Computed values

## intermetallic LaScPd2(110) slab (P4/mmm), d_slab = 4.8 Å
r2SCAN+SOC results
electronic density of states near the Fermi level (within about 0.2 eV): 0.721 states/eV per atom

## Ti4InN2S (Amm2)
HSE06 results
theoretical band gap: 0.00 eV

## hafnium cobalt silicide HfCoSi3 (Cmmm), (100) slab, d_slab = 5.7 Å
HSE06 results
electronic density of states near the Fermi level (within about 0.2 eV): 0.488 states/eV per atom

## intermetallic TaW4Mo4(100) slab (I4/mmm), d_slab = 9.5 Å
HSE06 results
work function Φ: 4.17 eV